When fluorite UO₂ is calculated with r²SCAN0 (remark: in its own antiferromagnetic order), the total magnetic moment per atom is 0.0 μB/atom. When rock-salt KBr in Fm-3m is calculated with r²SCANh, the highest zone-centre mode frequency (LO/TO splitting included) is 163 cm-1 and the zone-center LO phonon frequency is 163 cm-1. In experiments on KBr (Fm-3m), the zone-centre LO phonon is 167 cm⁻¹ (single crystal).